{"compound": "Ru3Ag(110) surface", "space_group": "No. 123", "system": "3.8 Å slab", "method": "GGA-PBEsol", "mean distance to the nearest neighbour [Å]": 2.543, "distance between the film's outermost nuclei [Å]": 2.083, "shortest distance between two atoms [Å]": 2.467}
{"compound": "InGa2SbAs2(11-20) surface", "space_group": "No. 156", "system": "4.2 Å slab", "method": "LDA", "ionization energy [eV]": 5.2}